Computed values

Compound  Symmetry  Case  measured  Functional  Remark  Result
Cu3AgHg2Si2Se4Te4  C2, #5  -  -  r2SCAN  -  onset energy of strong light absorption (abs. coeff. 10/μm) 1.451 eV; reflectivity at 589 nm 34.70 %; refractive index n (λ = 589 nm) 3.212; extinction coefficient at 589 nm 1.390; refractive index n (λ = 193 nm) 1.917; extinction coefficient at 193 nm 1.915
SrCa2Zn2  Cmmm, #65  (100) facet, thickness t = 6.6 Å  -  r2SCAN  -  mean nearest-neighbour distance 2.929 Å; vertical distance between the film's topmost and bottommost nuclei 5.407 Å; shortest nearest-neighbor distance 2.569 Å
La2Pt3SnSi4  P-4m2, #115  neutral Pt antisite on the Si site (site 2 of 3), calculated in a cell of 30 atoms  -  r2SCAN  -  average outward relaxation of the first-neighbor shell around the defect 0.172 Å; maximum atomic displacement in the host lattice 0.174 Å
Sn2Si3C2Ge3  C2  Fe substituting for Sn, 1 in 6  -  LDA  -  computed electronic gap between occupied and empty levels 0.000 eV
Cu3ZnAl2  Imma, #74  (001) facet, thickness t = 18.8 Å  -  r2SCAN+rVV10  doubtful  work function 4.83 eV
Ga8TeSe5S2  P1, #1  neutral Te antisite on the Ga site (site 6 of 8), calculated in a cell of 32 atoms  -  LDA  doubtful: the moment doesn't fit the electron count, so bands are partly filled on this k-mesh  total spin magnetic moment of the cell 0.558 μ_B; maximum local spin moment 0.142 μ_B
KLi6IrO6  R-3m, #166  neutral vacancy on the O sublattice, calculated in a cell of 28 atoms  -  optB88-vdW  -  N(E) within ~0.4 eV of EF 0.330 states/eV per atom; spin polarisation of the electronic states near the Fermi level -72.35 %; total spin magnetic moment of the cell 4.001 μ_B; maximum local spin moment 1.350 μ_B
Mg3ZnIn  C2/m, #12  (100) facet, thickness t = 10.0 Å  -  HSE06  -  computed electronic band gap 0.00 eV
Ag3GaTe4  I-42m, #121  Se incorporated on the Te sublattice, sublattice concentration 1/16  -  LDA  -  N(E) within ~0.4 eV of EF 0.575 states/eV per atom
Mg3ZnO4  P-43m, #215  Cl incorporated on the O sublattice, sublattice concentration 1/16  -  N12  -  substitution energy E_sub 3.96 eV
RhPt3  R-3m, #166  (11-20) facet, thickness t = 8.2 Å  -  r2SCAN  -  N(E) within ~0.2 eV of EF 1.792 states/eV per atom
La5Cu4Zn  P4/mmm  (110) surface, 7.6 Å film  -  HSE06  -  computed electronic band gap 0.00 eV
TaMn4Al3  P4/mmm, #123  (110) facet, thickness t = 10.6 Å  -  HISS  -  N(E) within ~0.2 eV of EF 0.298 states/eV per atom; spin polarisation of the electronic states near the Fermi level -27.33 %; maximum local spin moment 4.164 μ_B
tetragonal cerium dicarbide  I4/mmm, #139  (110) facet, thickness t = 15.7 Å  -  LDA  doubtful: the average over energy may be far from the value at the Fermi level itself, and can even change the other way  N(E) within ~0.2 eV of EF 2.289 states/eV per atom
BaPd2Au  R-3m, #166  (11-20) facet, thickness t = 6.9 Å  -  PBEsol  -  N(E) within ~0.2 eV of EF 0.422 states/eV per atom
Cd2Zn2S3Se  P2, #3  neutral vacancy on the Zn sublattice (next to 4 S), 32-atom supercell, referenced to the pure elements  -  PET-OMat-S (machine-learned potential)  -  E_f 3.87 eV
Ca5Ag  P4/mmm, #123  -  -  PBEsol  -  single-crystal elastic constant C33 27.41 GPa; single-crystal elastic constant C44 13.62 GPa; Poisson's ratio νH in the Hill approximation 0.293; longitudinal wave speed cL in a polycrystal 3.833 km s⁻¹; aggregate shear-wave velocity VS 2.073 km s⁻¹; Debye temperature from elastic constants 211.1 K
PdRuF6  R-3, #148  -  -  HSE06  -  maximum local spin moment 1.609 μ_B
CsBiSTe  R3m, #160  (11-20) facet, thickness t = 6.5 Å  -  r2SCAN  -  electron affinity 3.41 eV
Hf3Cr2N5  I4/mmm, #139  -  -  PBEsol  -  single-crystal elastic constant C13 119.3 GPa; single-crystal elastic constant C33 533.9 GPa; single-crystal elastic constant C44 120.5 GPa; maximum local spin moment 2.375 μ_B; Poisson's ratio νH in the Hill approximation 0.241; longitudinal wave speed cL in a polycrystal 6.407 km s⁻¹
InAs (indium(III) arsenide)  P4_2/mnm, #136  (001) facet, thickness t = 8.6 Å  bulk InAs (F-43m): band gap = 0.35 eV (bulk)  HSEsol  -  computed electronic band gap 1.29 eV
W2ReS3Se3  Cm, #8  -  -  HSE06+D3(BJ)  -  N(E) within ~0.2 eV of EF 0.261 states/eV per atom
NbPd  C2/m, #12  (100) facet, thickness t = 18.1 Å  -  PET-MAD-S 1.6 (machine-learned potential)  -  surface energy σ 2.07 J/m2
CaRh2Ge2  P4/nmm, #129  (100) facet, thickness t = 4.2 Å  -  r2SCAN+SOC  -  computed electronic band gap 0.00 eV
YbPd2Si  Pnma, #62  (010) facet, thickness t = 10.3 Å  -  PBEsol  -  work function 3.98 eV
SnGe5Si2  Amm2, #38  C incorporated on the Si sublattice, sublattice concentration 1/8  -  optB88-vdW  doubtful: it includes the strain energy of another functional's geometry  substitution energy E_sub 2.21 eV
Cr4Cu2CN  Pmm2, #25  -  -  LDA  doubtful: it includes the strain energy of another functional's geometry  heat of formation -0.09 eV/atom
V4PS8  F-43m, #216  In incorporated on the vanadium sublattice, sublattice concentration 1/8  -  r2SCAN  doubtful: it includes the strain energy of another functional's geometry  substitution energy E_sub 1.55 eV
CaNi2Ga2  -  thin film exposing the (100) face, ~8 Å thick  -  PBEsol  -  work function 3.94 eV
kotulskite (palladium monotelluride)  -  Bi incorporated on the Pd sublattice, x_Bi = 12.5%  -  r2SCAN  -  unit-cell edge length c 5.862 Å; avg. dopant–NN distance (8 neighbors) 3.117 Å; relative change in volume per atom 7.983 %
Ta2NbVN4  P-6m2, #187  (11-20) facet, thickness t = 5.8 Å  -  r2SCAN+rVV10  -  maximum local spin moment 1.120 μ_B
Fe3Co5  R-3m, #166  -  -  r2SCAN  -  N(E) within ~0.4 eV of EF 0.664 states/eV per atom; spin polarisation of the electronic states near the Fermi level -59.52 %; maximum local spin moment 3.061 μ_B